## LiPt2Cd (P4/mmm)
r²SCAN results
E_f: -0.43 eV per atom

## Li5MgSn2 (I-42d)
r²SCAN results
total magnetic moment per atom: 0.00 Bohr magnetons per atom